Calculated properties

Formula	Symmetry	Case	Method	Result
potassium tetrasilicate	I$\bar{4}$, no. 82	-	a learned potential, on slabs that it relaxed and DFT didn't	weighted surface energy ⟨γ⟩ from the Wulff construction (slabs optimised with an ML potential, not with DFT) 0.49 J m-2; area fraction of the dominant facet family in the Wulff shape (MLIP-relaxed slabs, no DFT relaxation) 86 %; Wulff shape flatness (MLIP-relaxed slabs, no DFT relaxation) 1; elongation of the Wulff polyhedron based on surface slabs relaxed by a machine-learned force field instead of DFT 3.8; Wulff shape sphericity (MLIP-relaxed slabs, no DFT relaxation) 0.71
CuGaTeSe	I2$_{1}$2$_{1}$2$_{1}$, no. 24	-	a learned potential, on slabs that it relaxed and DFT didn't	weighted surface energy ⟨γ⟩ from the Wulff construction (slabs optimised with an ML potential, not with DFT) 0.52 J m-2; area fraction of the dominant facet family in the Wulff shape (MLIP-relaxed slabs, no DFT relaxation) 26 %; Wulff shape flatness (MLIP-relaxed slabs, no DFT relaxation) 1.06; elongation of the Wulff polyhedron based on surface slabs relaxed by a machine-learned force field instead of DFT 1.13; Wulff shape sphericity (MLIP-relaxed slabs, no DFT relaxation) 0.93
Bi$_{4}$GeS$_{7}$	P2$_{1}$/m, no. 11	-	a learned potential, on slabs that it relaxed and DFT didn't	weighted surface energy ⟨γ⟩ from the Wulff construction (slabs optimised with an ML potential, not with DFT) 0.36 J m-2; area fraction of the dominant facet family in the Wulff shape (MLIP-relaxed slabs, no DFT relaxation) 34 %; Wulff shape flatness (MLIP-relaxed slabs, no DFT relaxation) 1.42; elongation of the Wulff polyhedron based on surface slabs relaxed by a machine-learned force field instead of DFT 1.16; Wulff shape sphericity (MLIP-relaxed slabs, no DFT relaxation) 0.87
BaFe$_{3}$Si$_{3}$	P6$_{3}$/m, no. 176	-	a learned potential, on slabs that it relaxed and DFT didn't	weighted surface energy ⟨γ⟩ from the Wulff construction (slabs optimised with an ML potential, not with DFT) 0.78 J m-2; area fraction of the dominant facet family in the Wulff shape (MLIP-relaxed slabs, no DFT relaxation) 67 %; Wulff shape flatness (MLIP-relaxed slabs, no DFT relaxation) 1; elongation of the Wulff polyhedron based on surface slabs relaxed by a machine-learned force field instead of DFT 2.18; Wulff shape sphericity (MLIP-relaxed slabs, no DFT relaxation) 0.87
diiron trioxide	C2/m, no. 12	-	a learned potential, on slabs that it relaxed and DFT didn't	weighted surface energy ⟨γ⟩ from the Wulff construction (slabs optimised with an ML potential, not with DFT) 1.20 J m-2; area fraction of the dominant facet family in the Wulff shape (MLIP-relaxed slabs, no DFT relaxation) 39 %; Wulff shape flatness (MLIP-relaxed slabs, no DFT relaxation) 1.05; elongation of the Wulff polyhedron based on surface slabs relaxed by a machine-learned force field instead of DFT 1.14; Wulff shape sphericity (MLIP-relaxed slabs, no DFT relaxation) 0.91
KFe$_{10}$Ge$_{4}$As	P4/m, no. 83	-	a learned potential, on slabs that it relaxed and DFT didn't	weighted surface energy ⟨γ⟩ from the Wulff construction (slabs optimised with an ML potential, not with DFT) 1.39 J m-2; area fraction of the dominant facet family in the Wulff shape (MLIP-relaxed slabs, no DFT relaxation) 28 %; Wulff shape flatness (MLIP-relaxed slabs, no DFT relaxation) 1; elongation of the Wulff polyhedron based on surface slabs relaxed by a machine-learned force field instead of DFT 1.19; Wulff shape sphericity (MLIP-relaxed slabs, no DFT relaxation) 0.95
NdFeSi	P4/nmm, no. 129	-	a learned potential, on slabs that it relaxed and DFT didn't	weighted surface energy ⟨γ⟩ from the Wulff construction (slabs optimised with an ML potential, not with DFT) 1.29 J m-2; area fraction of the dominant facet family in the Wulff shape (MLIP-relaxed slabs, no DFT relaxation) 48 %; Wulff shape flatness (MLIP-relaxed slabs, no DFT relaxation) 2.01; elongation of the Wulff polyhedron based on surface slabs relaxed by a machine-learned force field instead of DFT 1; Wulff shape sphericity (MLIP-relaxed slabs, no DFT relaxation) 0.84
GdCrO3	Pnma	-	a learned potential, on slabs that it relaxed and DFT didn't	weighted surface energy ⟨γ⟩ from the Wulff construction (slabs optimised with an ML potential, not with DFT) 1.85 J m-2; area fraction of the dominant facet family in the Wulff shape (MLIP-relaxed slabs, no DFT relaxation) 62 %; Wulff shape flatness (MLIP-relaxed slabs, no DFT relaxation) 1.03; elongation of the Wulff polyhedron based on surface slabs relaxed by a machine-learned force field instead of DFT 1.01; Wulff shape sphericity (MLIP-relaxed slabs, no DFT relaxation) 0.93
Ti$_{2}$CuHg$_{2}$	I4/mmm, no. 139	-	a learned potential, on slabs that it relaxed and DFT didn't	weighted surface energy ⟨γ⟩ from the Wulff construction (slabs optimised with an ML potential, not with DFT) 1.37 J m-2; area fraction of the dominant facet family in the Wulff shape (MLIP-relaxed slabs, no DFT relaxation) 32 %; Wulff shape flatness (MLIP-relaxed slabs, no DFT relaxation) 1.45; elongation of the Wulff polyhedron based on surface slabs relaxed by a machine-learned force field instead of DFT 1; Wulff shape sphericity (MLIP-relaxed slabs, no DFT relaxation) 0.93
La$_{3}$Co$_{4}$Si$_{2}$B$_{2}$Br	I$\bar{4}$m2, no. 119	-	a learned potential, on slabs that it relaxed and DFT didn't	weighted surface energy ⟨γ⟩ from the Wulff construction (slabs optimised with an ML potential, not with DFT) 1.05 J m-2; area fraction of the dominant facet family in the Wulff shape (MLIP-relaxed slabs, no DFT relaxation) 52 %; Wulff shape flatness (MLIP-relaxed slabs, no DFT relaxation) 2.6; elongation of the Wulff polyhedron based on surface slabs relaxed by a machine-learned force field instead of DFT 1; Wulff shape sphericity (MLIP-relaxed slabs, no DFT relaxation) 0.80
ScGeTe	P4/nmm	-	a learned potential, on slabs that it relaxed and DFT didn't	weighted surface energy ⟨γ⟩ from the Wulff construction (slabs optimised with an ML potential, not with DFT) 0.63 J m-2; area fraction of the dominant facet family in the Wulff shape (MLIP-relaxed slabs, no DFT relaxation) 51 %; Wulff shape flatness (MLIP-relaxed slabs, no DFT relaxation) 1.62; elongation of the Wulff polyhedron based on surface slabs relaxed by a machine-learned force field instead of DFT 1; Wulff shape sphericity (MLIP-relaxed slabs, no DFT relaxation) 0.90
LaNb3O6	P6322	-	a learned potential, on slabs that it relaxed and DFT didn't	weighted surface energy ⟨γ⟩ from the Wulff construction (slabs optimised with an ML potential, not with DFT) 1.98 J m-2; area fraction of the dominant facet family in the Wulff shape (MLIP-relaxed slabs, no DFT relaxation) 35 %; Wulff shape flatness (MLIP-relaxed slabs, no DFT relaxation) 1.07; elongation of the Wulff polyhedron based on surface slabs relaxed by a machine-learned force field instead of DFT 1; Wulff shape sphericity (MLIP-relaxed slabs, no DFT relaxation) 0.95
VSiAs	Pnma, no. 62	-	a learned potential, on slabs that it relaxed and DFT didn't	weighted surface energy ⟨γ⟩ from the Wulff construction (slabs optimised with an ML potential, not with DFT) 1.82 J m-2; area fraction of the dominant facet family in the Wulff shape (MLIP-relaxed slabs, no DFT relaxation) 25 %; Wulff shape flatness (MLIP-relaxed slabs, no DFT relaxation) 1.07; elongation of the Wulff polyhedron based on surface slabs relaxed by a machine-learned force field instead of DFT 1.03; Wulff shape sphericity (MLIP-relaxed slabs, no DFT relaxation) 0.96
TaV3Te2	C2/m	-	a learned potential, on slabs that it relaxed and DFT didn't	weighted surface energy ⟨γ⟩ from the Wulff construction (slabs optimised with an ML potential, not with DFT) 0.97 J m-2; area fraction of the dominant facet family in the Wulff shape (MLIP-relaxed slabs, no DFT relaxation) 40 %; Wulff shape flatness (MLIP-relaxed slabs, no DFT relaxation) 1.45; elongation of the Wulff polyhedron based on surface slabs relaxed by a machine-learned force field instead of DFT 1.17; Wulff shape sphericity (MLIP-relaxed slabs, no DFT relaxation) 0.85
ZnAl	P$\bar{6}$m2, no. 187	face: (0 0 1)	a learned potential, on slabs that it relaxed and DFT didn't	weighted surface energy ⟨γ⟩ from the Wulff construction (slabs optimised with an ML potential, not with DFT) 0.91 J m-2; area fraction of the dominant facet family in the Wulff shape (MLIP-relaxed slabs, no DFT relaxation) 30 %; Wulff shape flatness (MLIP-relaxed slabs, no DFT relaxation) 1.05; elongation of the Wulff polyhedron based on surface slabs relaxed by a machine-learned force field instead of DFT 1; Wulff shape sphericity (MLIP-relaxed slabs, no DFT relaxation) 0.96; A({001})/A$_{total}$ in the Wulff construction (slabs relaxed by MLIP only, not DFT) 17 %
Na$_{4}$LiF$_{5}$	I4/m, no. 87	face: (0 0 1)	a learned potential, on slabs that it relaxed and DFT didn't	weighted surface energy ⟨γ⟩ from the Wulff construction (slabs optimised with an ML potential, not with DFT) 0.34 J m-2; area fraction of the dominant facet family in the Wulff shape (MLIP-relaxed slabs, no DFT relaxation) 66 %; Wulff shape flatness (MLIP-relaxed slabs, no DFT relaxation) 1.02; elongation of the Wulff polyhedron based on surface slabs relaxed by a machine-learned force field instead of DFT 1; Wulff shape sphericity (MLIP-relaxed slabs, no DFT relaxation) 0.81; A({001})/A$_{total}$ in the Wulff construction (slabs relaxed by MLIP only, not DFT) 34 %